orthorhombic Na2YbMoO4(PO4) [Ibca, orthorhombic] by r²SCAN => Yb atomic magnetic moment μ(Yb) 0.95 μB
trigonal TlNiAlF6 [P312, trigonal] by r2SCAN+U => Ni atomic magnetic moment μ(Ni) 1.75 μB
rhombohedral Sc2Co3Ga [R-3m, rhombohedral] by r²SCAN => Sc atomic magnetic moment μ(Sc) -0.28 μB, Co atomic magnetic moment μ(Co) 1.66 μB
tetragonal EuAl4 [I4/mmm, tetragonal] by r²SCAN => Eu atomic magnetic moment μ(Eu) 6.85 μB